Q: What does r2SCAN+rVV10 give for a neutral Bi atom on Sb's site in adsorbate-free AlSb(110) (1.61 nm² simulation cell)?
A: The bond-averaged d(Bi–host) for Bi in the surface atomic layer is 2.74 Å, the average Bi–host bond length for Bi in the second atomic layer is 2.73 Å, the average bond distance ⟨r⟩ to the surrounding host atoms for Bi in the third atomic plane is 2.73 Å, the mean length of the Bi atom's bonds to the host in the fourth atomic layer is 2.72 Å and the average bond length between a Bi atom in the sixth atomic layer and its host neighbors is 2.72 Å.